Simulation summary

Crystal; Symmetry; Case; Functional; Remark; Result
AlCo2Si2; No. 164; substitutional Be impurity at the Si site, 25% Be substitution; DFT-HSE06; -; density of states N(E) averaged over approximately E_F ± 0.4 eV 0.427 states/eV per atom
ordered Hg0.6Zn0.4Te; No. 5; substitutional Ga impurity at the Hg site (site 2 of 2), substitution level 1/9; DFT-r2SCAN; -; "unit-cell edge length a 14.24 Å; length of lattice vector b 6.392 Å; unit-cell parameter c 10.07 Å; average of the 4 shortest interatomic distances from the doping site 2.740 Å; volume change per atom -0.059 %"
Cu5RuTi6; No. 8; neutral antisite Ru on the Cu sublattice (site 3 of 3), simulation box of 36 atoms; DFT-r2SCAN; -; "average displacement of first-nearest-neighbor atoms away from the defect site 0.000 Å; largest displacement magnitude among host-lattice atoms 0.080 Å"
BaCaZn; No. 107; -; PET-OMAD-S (machine-learned potential); -; "elastic constant C44 12.81 GPa; Poisson's ratio (Voigt–Reuss–Hill average) 0.217; longitudinal wave velocity of the polycrystalline aggregate 3.060 km s⁻¹; speed of sound (shear waves, polycrystal) 1.839 km s⁻¹; θ_D from elastic constants 186.4 K"
Al3In2PdY3; No. 189; (10-10) surface, 18.5 Å thick film; DFT-PBEsol; -; calculated band gap 0.00 eV
Cs2F4O2Te; No. 12; (010) surface, 9.4 Å thick film; DFT-PBEsol; -; ionization potential (IP) 6.21 eV
MgAu4Zn2Al; R-3m; -; PET-OMat-S (machine-learned potential); -; "shear modulus (VRH average) 14.65 GPa; modulus of elasticity (Hill average) 41.85 GPa; elastic constant C11 138.9 GPa; elastic constant C12 89.22 GPa; elastic constant C13 71.16 GPa; elastic constant C33 135.6 GPa"
CaHgI2; R-3m; (11-20) surface, 11.0 Å film; DFT-HSE06; -; calculated minimum direct band gap 3.914 eV
CdMgTe4Zn2; No. 156; (11-20) surface, 6.6 Å thick film; vdW-DF2; -; ionization potential (IP) 5.82 eV
At4Ba4Pb; -; film with its surfaces parallel to the (001) planes, thickness ≈ 11 Å, indices referred to the ordered cell, I substituted for the outermost At; WC; -; ionization potential (IP) 3.09 eV
B4P3As; P3m1; (11-20) surface, 8.1 Å film; rSCAN; -; EA 4.57 eV
RuIr3Co3; P63/m; neutral Co vacancy, 28-atom cell; DFT-PBEsol; -; "average displacement of first-nearest-neighbor atoms away from the defect site -0.017 Å; largest displacement magnitude among host-lattice atoms 0.050 Å"
Ga2InRhSc4; No. 166; -; MACE-MPA-0 (machine-learned potential); -; bulk modulus B 74 GPa
EuH6Mg2; No. 123; substitutional Pb impurity at the Mg site, substitution level 1/8; DFT-HSE06; doubtful; "calculated widest DOS gap near the Fermi level E_F 1.373 eV; calculated HOMO-LUMO gap 1.373 eV; total spin magnetic moment of the cell 28 μ_B; highest spin magnetic moment among all atomic sites 6.841 μ_B"
CoCuIn2; P4/mmm; Zn substituting for Cu, 1 in 8; DFT-PBEsol; -; ΔE_sub 0.39 eV
ζ-Nb2O5; -; substitutional Y impurity at the Nb site, substitution level 1/8; DFT-r2SCAN; -; ΔE_sub 3.20 eV